First-principles data

Q: What does r2SCAN+rVV10 with HSE06 band edges give for a film of P6$_{3}$/m Si$_{3}$N$_{4}$(11$\bar{2}$0) on P6$_{3}$mc AlN(10$\bar{1}$0)?
A: The valence band offset E$_{v}$(Si$_{3}$N$_{4}$) − E$_{v}$(AlN) is -0.43 eV and the conduction band offset E$_{c}$(Si$_{3}$N$_{4}$) − E$_{c}$(AlN) is -0.28 eV.

Q: What does hybrid DFT (HSE06) give for Bi in place of Ge or Si at the interface of Si0.75Ge0.25 on Si(110) (1.19×10¹⁴ per cm²) (remark: the alloy is an ordered stand-in)?
A: The relative energy when substituting for Si in the bulk-like region of Si (main interface site = 0) is 0.02 eV, the energy change on moving the impurity from the main interface site to a substitutional site in the first silicon atomic layer is 0.01 eV, the E$_{rel}$ (Ge site, Si$_{0.75}$Ge$_{0.25}$ atomic layer 2, main interface site = 0) is 0.00 eV and the energy for Ge-site substitution in the Si$_{0.75}$Ge$_{0.25}$ interior with respect to the main interfacial site is 0.01 eV.

Q: What does r2SCAN with HSE06 band edges give for a crystalline Hf$_{3}$TiN$_{4}$/a-ZrO$_{2}$ gate stack, with 2 interfacial O atoms per nm² (remark: a learned potential made the glass; doubtful)?
A: The hole Schottky barrier is 4.103 eV.

Q: What does r2SCAN+rVV10 with HSE06 band edges give for a film of Cm AlGa$_{3}$N$_{4}$(010) [wurtzite (11-20)] on Pmc2$_{1}$ InGaN$_{2}$(010) [wurtzite (10-10)]?
A: The valence band offset E$_{v}$(AlGa$_{3}$N$_{4}$) − E$_{v}$(InGaN$_{2}$) is -0.46 eV and the conduction band offset E$_{c}$(AlGa$_{3}$N$_{4}$) − E$_{c}$(InGaN$_{2}$) is 1.68 eV.

Task: estimate the r2SCAN with HSE06 band edges result for O-terminated diamond(111) covered by RhGe (remark: this method failed its lab check).
Answer: electron Schottky barrier 4.09 eV and hole Schottky barrier 1.21 eV

Task: estimate the r2SCAN+rVV10 result for Fm$\bar{3}$m CaF$_{2}$(110) on P$\bar{3}$1m SrSb$_{2}$O$_{6}$(11$\bar{2}$0).
Answer: work of separation 0.90 J/m², closest atomic contact across the interface 2.00 Å and interfacial dipole energy -1.90 eV

Task: estimate the r2SCAN+rVV10 with HSE06 band edges result for a film of Fd$\bar{3}$m Mg$_{2}$GeO$_{4}$(111) on P$\bar{3}$m1 MgBe$_{2}$N$_{2}$(0001).
Answer: valence band offset E$_{v}$(Mg$_{2}$GeO$_{4}$) − E$_{v}$(MgBe$_{2}$N$_{2}$) -2.85 eV and conduction band offset E$_{c}$(Mg$_{2}$GeO$_{4}$) − E$_{c}$(MgBe$_{2}$N$_{2}$) -3.03 eV

Task: estimate the r2SCAN+rVV10 with HSE06 band edges result for Cccm SrGa2Te4(010) on P63/mmc InGaO3(10-10).
Answer: valence band offset E$_{v}$(SrGa$_{2}$Te$_{4}$) − E$_{v}$(InGaO$_{3}$) 2.79 eV and conduction band offset E$_{c}$(SrGa$_{2}$Te$_{4}$) − E$_{c}$(InGaO$_{3}$) 0.34 eV